Computed values

harmonic transition-state theory on rev-vdW-DF2 gives the reaction Ir(EtCp)(chd)* → Ir(cyclo[C(CHCH3)CHCHCHCH])(chd)* + H* on Ir(111) precovered with 3.7 NH per nm² (1.61 nm² cell, chd: 1,3-cyclohexadiene) (remark: this method missed its lab check on clean surfaces' barriers; the layer has a lower arrangement that the search missed; the search may have missed a lower arrangement of the layer; may be too fast, as any rise to the separated fragments isn't counted) a log10 of the forward rate constant in s⁻¹ at 200 °C of 1.8, a log10 of the forward rate constant in s⁻¹ at 300 °C of 3.7 and a log10 of the forward rate constant in s⁻¹ at 400 °C of 5.1.